DFT results

## CsNaTiO3 (space group Cmcm), Ga substituting for Ti, 1 in 8
evGW0@r²SCAN results
computed widest gap near the Fermi level: 4.289 eV
computed gap between filled and empty levels: 2.136 eV